Calculated properties

## amorphous Ga-Zn oxide (Ga:Zn = 1:1), O atom (bonded to 1 Ga and 3 Zn; 3.30 Å from the defect) at an O vacancy (charge 0; the missing O was bonded to 1 Ga and 2 Zn; nearest metals Ga at 1.5 Å, Zn at 1.8 Å, Zn at 2.1 Å, Ga at 2.8 Å and Ga at 3.3 Å)
HSE06 on r2SCAN geometries results
remark: such values missed their lab check; a learned potential made the glass; the sign means little, as η is near 1
quadrupole coupling C_Q of ¹⁷O: -2.01 MHz

## amorphous GaZnO_x (Ga/Zn = 2/1), O atom (bonded to 2 Ga and 1 Zn; 3.90 Å from the defect) at interstitial H (charge -1; as a hydroxyl; nearest metals Ga at 2.4 Å, Ga at 2.6 Å, Ga at 2.9 Å, Zn at 3.0 Å and Ga at 3.1 Å)
DFT-r2SCAN results
remark: such values missed their lab check; a learned potential made the glass; metals trap two of the electrons; the sign means little, as η is near 1
quadrupole coupling C_Q of ¹⁷O: 5.38 MHz
field-gradient asymmetry η: 0.93

## amorphous InGaO_x (In/Ga = 1/5), O atom (bonded to 3 Ga; 3.46 Å from the defect) at an O vacancy (charge +2; the missing O was bonded to 3 Ga; nearest metals Ga at 1.9 Å, Ga at 2.2 Å, Ga at 2.8 Å, Ga at 3.0 Å and Ga at 3.3 Å)
HSE06 on r2SCAN geometries results
remark: such values missed their lab check; a learned potential made the glass; includes a lasting rearrangement of the glass
quadrupole coupling C_Q of ¹⁷O: 6.05 MHz

## amorphous InZnO_x (In/Zn = 2/1), O atom (bonded to 4 Zn; 3.02 Å from the defect) at two interstitial H from a split H2 (charge 0; as one H on metal and a hydroxyl; the metals nearest to either H are Zn at 1.6 Å, Zn at 1.7 Å, In at 2.6 Å, Zn at 2.6 Å and In at 2.6 Å)
DFT-r2SCAN results
remark: such values missed their lab check; a learned potential made the glass
quadrupole coupling C_Q of ¹⁷O: 1.07 MHz
field-gradient asymmetry η: 0.16

## amorphous InGaO_x (In/Ga = 2/1), O atom (bonded to 1 In and 2 Ga; 3.15 Å from the defect) at an O vacancy (charge +2; the missing O was bonded to 2 In and 1 Ga; nearest metals Ga at 1.9 Å, In at 2.5 Å, In at 2.8 Å, In at 3.2 Å and In at 3.6 Å)
LAK on r2SCAN geometries results
remark: such values missed their lab check; a learned potential made the glass; includes a lasting rearrangement of the glass
quadrupole coupling C_Q of ¹⁷O: 5.40 MHz

## amorphous InGaZnO_x (In/Ga/Zn molar ratio 1/4/1), O atom (bonded to 3 Ga; 2.88 Å from the defect) at an O vacancy (charge +2; the missing O was bonded to 3 Ga; nearest metals Ga at 2.4 Å, Ga at 2.7 Å, Ga at 2.9 Å, Ga at 3.3 Å and Ga at 3.5 Å)
LAK on r2SCAN geometries results
remark: such values missed their lab check; a learned potential made the glass
quadrupole coupling C_Q of ¹⁷O: 4.39 MHz

## amorphous GaZnO_x (Ga/Zn = 5/1), O atom (bonded to 2 Ga and 1 Zn at 1.87 to 1.99 Å) (the higher in coupling of 2 such), defect-free, quenched sample 7
r2SCAN with semicore states results
remark: such values missed their lab check; a learned potential made the glass
quadrupole coupling C_Q of ¹⁷O: 5.44 MHz